| Formula | Space group | Method | Average interband dielectric loss factor ε″ over the 800–2500 nm band |
|---|---|---|---|
| Ga₆RhNiBa₂ | R3̄m, No. 166 | r2SCAN meta-GGA | 39 |